Calculated properties

## La-substituted wurtzite Al$_{0.67}$Sc$_{0.33}$N (2.08% cation-site substitution), zero pressure, one Al$_{31}$Sc$_{16}$LaN$_{48}$ SQS
hybrid DFT (HSE06) results
longitudinal acoustic velocity along c (open circuit): 8.67 km s⁻¹

## wurtzite-type ZnO containing Ga at 8.33% of cation sites and charge-balancing cation vacancies at 4.17% of cation sites, zero pressure, one Zn$_{42}$Ga$_4$O$_{48}$ SQS
DFT (r2SCAN) results
remark: not checked against measurements
longitudinal acoustic velocity along c (open circuit): 6.19 km s⁻¹

## wz-Al$_{0.75}$Sc$_{0.25}$N:Ca,Zr with 4.17% Ca and 4.17% Zr as percentages of all cation sites, zero pressure, one Al$_{32}$Sc$_{12}$Zr$_2$Ca$_2$N$_{48}$ SQS
DFT-LDA results
longitudinal acoustic velocity along c (open circuit): 8.59 km s⁻¹

## wurtzite AlN with Sc on 16.7% of the cation sites, with the dopants confined to every second basal plane, stress-free, Al40Sc8N48 cell
hybrid DFT (HSE06) results
longitudinal acoustic velocity along c (open circuit): 10.00 km s⁻¹

## wurtzite AlN with Ca on 18.8% of the cation sites and compensating vacancies on 6.25% of the N sites, stress-free, one quasi-random Al39Ca9N45 cell
DFT-LDA results
longitudinal acoustic velocity along c (open circuit): 8.14 km s⁻¹

## wz-AlN:Mg,Si with 8.33% Mg and 8.33% Si as percentages of all cation sites, (0001) film, ε$_{xx}$ = ε$_{yy}$ = -3%, single SQS cell (Al$_{40}$Mg$_4$Si$_4$N$_{48}$)
DFT-LDA results
remark: not checked against measurements
longitudinal acoustic velocity along c (open circuit): 11.46 km s⁻¹

## Lu-substituted wurtzite GaN (33.3% cation-site substitution), zero pressure, one Ga$_{32}$Lu$_{16}$N$_{48}$ SQS
r2SCAN+rVV10 results
remark: not checked against measurements
longitudinal acoustic velocity along c (open circuit): 5.73 km s⁻¹

## Ca-substituted wurtzite ZnO (16.7% cation-site substitution), zero pressure, one Zn$_{40}$Ca$_8$O$_{48}$ SQS
r2SCAN+rVV10 results
remark: not checked against measurements
longitudinal acoustic velocity along c (open circuit): 6.02 km s⁻¹

## wurtzite-type Al$_{0.75}$Sc$_{0.25}$N containing Zr at 6.25% of cation sites and charge-balancing cation vacancies at 2.08% of cation sites, (0001) film, ε$_{xx}$ = ε$_{yy}$ = +1%, single SQS cell (Al$_{32}$Sc$_{12}$Zr$_3$N$_{48}$)
DFT (PBEsol) results
remark: not checked against measurements
longitudinal acoustic velocity along c (open circuit): 8.24 km s⁻¹

## Sc-substituted wurtzite GaN (25% cation-site substitution), (0001) film, ε$_{xx}$ = ε$_{yy}$ = -3%, single SQS cell (Ga$_{36}$Sc$_{12}$N$_{48}$)
DFT (r2SCAN) results
remark: not checked against measurements
longitudinal acoustic velocity along c (open circuit): 7.89 km s⁻¹

## B-substituted wurtzite GaN (2.08% cation-site substitution), zero pressure, one Ga$_{47}$BN$_{48}$ SQS
r2SCAN+rVV10 results
remark: not checked against measurements
longitudinal acoustic velocity along c (open circuit): 8.22 km s⁻¹

## wurtzite GaN with Y on 33.3% of the cation sites, (0001) film at +1% biaxial strain, one quasi-random Ga32Y16N48 cell
r2SCAN+rVV10 results
remark: not checked against measurements
longitudinal acoustic velocity along c (open circuit): 6.51 km s⁻¹

## wurtzite-type ZnO containing Ge at 4.17% of cation sites and charge-balancing cation vacancies at 4.17% of cation sites, zero pressure, one Zn$_{44}$Ge$_2$O$_{48}$ SQS
hybrid DFT (HSE06) results
remark: not checked against measurements
longitudinal acoustic velocity along c (open circuit): 6.13 km s⁻¹

## wurtzite GaN with Sc on 50% of the cation sites, (0001) film at +1% biaxial strain, one quasi-random Ga24Sc24N48 cell
DFT-LDA results
remark: not checked against measurements
longitudinal acoustic velocity along c (open circuit): 6.52 km s⁻¹

## wurtzite Al0.67Sc0.33N with Be on 6.25% of the cation sites and compensating vacancies on 2.08% of the N sites, stress-free, one quasi-random Al29Sc16Be3N47 cell
DFT-LDA results
longitudinal acoustic velocity along c (open circuit): 8.50 km s⁻¹

## wz-ZnO:Li,Al with 16.7% Li and 16.7% Al as percentages of all cation sites, zero pressure, one Zn$_{32}$Li$_8$Al$_8$O$_{48}$ SQS
hybrid DFT (HSE06) results
remark: not checked against measurements
longitudinal acoustic velocity along c (open circuit): 6.29 km s⁻¹

## Sc-substituted wurtzite GaN (8.33% cation-site substitution), (0001) film, ε$_{xx}$ = ε$_{yy}$ = +1%, single SQS cell (Ga$_{44}$Sc$_4$N$_{48}$)
r2SCAN+rVV10 results
remark: not checked against measurements
longitudinal acoustic velocity along c (open circuit): 7.72 km s⁻¹

## wz-AlN:Ca,Ti with 8.33% Ca and 8.33% Ti as percentages of all cation sites, (0001) film, ε$_{xx}$ = ε$_{yy}$ = -3%, single SQS cell (Al$_{40}$Ca$_4$Ti$_4$N$_{48}$)
DFT-LDA results
remark: not checked against measurements
longitudinal acoustic velocity along c (open circuit): 10.36 km s⁻¹

## wz-AlN:Ca,Ta with 25% Ca and 12.5% Ta as percentages of all cation sites, zero pressure, one Al$_{30}$Ca$_{12}$Ta$_6$N$_{48}$ SQS
DFT (r2SCAN) results
longitudinal acoustic velocity along c (open circuit): 6.25 km s⁻¹